AcAgOTe [P4/nmm] / CAM-B3LYP / B0: 60 GPa
Al6AsInP6 [R3m] / PBEsol / B0: 81 GPa